| Formula | Space group | Case | Theory | Unit-cell parameter a [Å] | Lattice parameter b [Å] | Cell parameter along the c axis [Å] | avg. dopant–NN distance (6 neighbors) [Å] | per-atom volume change ΔV/V0 [%] |
|---|---|---|---|---|---|---|---|---|
| Bi5SbSe2Te7 | P1 | substitutional Br impurity at the Se site (next to 6 Bi), on 1 of 4 sublattice sites | r2SCAN+D3(BJ) | 4.312 | 11.66 | 11.40 | 3.264 | 1.100 |